First-principles data

Within r2SCAN, Si on Al's site next to a vacancy of Al in wurtzite AlN (P63mc) (charge -1, C1 symmetry) is found to have a defect bond length d_Si-N (shortest) of 1.683 Å and a total spin magnetic moment of 1 μB. Within r2SCAN, a silicon-on-nitrogen antisite in β-silicon nitride (charge +1, C3 symmetry) is found to have a Si-N bond distance at the defect site of 1.936 Å and a total spin magnetic moment of 0 μB. Within r2SCAN+rVV10, a Si atom (in C4H13NSi2; bonded to N and 3 C) of reacted SiMe3(NHSiMe3) (split into C4H13NSi2 (on Rh) and 2 × CH3 (on Rh)) on bare Rh(111) (coverage 1.01 per nm²) (remark: other products may be lower) is found to have a bond length d(Si-N) of 1.78 Å, a smallest bonded Si–C distance of 1.86 Å, a d$_{max}$(Si–C) of 1.87 Å and a vertical distance above the highest heavy atom of the adsorbate-free surface of 3.5 Å. A Si atom (bonded to 2 N and 2 C) of intact adsorbed SiMe2(NMe2)2 on (0001) face of ruthenium with 25% of its hcp hollows filled by oxygen in a 2×2 superstructure (coverage 0.99 per nm²) was studied in r2SCAN+rVV10, where its bond length d(Si-N) equals 1.75 Å, its smallest bonded Si–C distance equals 1.86 Å, its d$_{max}$(Si–C) equals 1.87 Å and its vertical distance above the highest heavy atom of the adsorbate-free surface equals 3.2 Å.